Simulation summary

Mo2V7 (C2/m), at 6 GPa | MS0 | density of states within about 0.2 eV of the Fermi level 1.336 states/eV per atom
AuSrO2 (C2/m), uniaxial strain ∥ [010]: -1.5%, transverse dimensions constant | GGA-PBEsol (remark: doubtful) | hole mass (harmonic mean over directions) 1.332 m_e
CaF2-type NiSi2, -1.5% (001) biaxial strain | GGA-PBEsol | density of states within about 0.2 eV of the Fermi level 0.296 states/eV per atom | mean Fermi velocity 6.517 10⁵ m/s | mean in-plane stress, positive in tension -2.047 GPa
GeC (P6_3/mmc), [0001] axis strained uniaxially by -2.4% | r2SCAN+rVV10 | lowest optical phonon at the zone centre (negative if imaginary) 50.53 cm⁻¹
Al (Im-3m), at 5 GPa | OFR2 | density of states within about 0.2 eV of the Fermi level 0.394 states/eV per atom | mean Fermi velocity 15.84 10⁵ m/s
TaScSr2O6 (P4/mmm) | SevenNet-0 (machine-learned potential) | formation energy -3.19 eV per atom
TaNbRuCo3 (R3m), +2.4% biaxial strain in the (11-20) plane | r²SCAN | density of states within about 0.2 eV of the Fermi level 0.947 states/eV per atom | spin polarisation near the Fermi level -6.76 % | largest spin moment on one atom 1.594 μB
MoFeIrGe (R3m) | GGA-PBEsol | density of states within about 0.4 eV of the Fermi level 0.990 states/eV per atom | largest spin moment on one atom 2.407 μB
FeCrTa2 (Fm-3m) | revTPSS | density of states within about 0.4 eV of the Fermi level 0.586 states/eV per atom
Ni6VTa (Pmm2) | SOGGA | volume 11.3 Å³ per atom
Bi2CuS3F (P2_1/m), uniaxial strain ∥ [010]: +2%, transverse dimensions constant | PET-OMat-S+D3(BJ) (machine-learned potential) | energy relative to the unstrained cell 2.027 meV/atom | uniaxial stress, positive in tension 1.621 GPa
NiO2F (C222_1) | GGA-PBEsol | lowest optical phonon at the zone centre (negative if imaginary) 123.0 cm⁻¹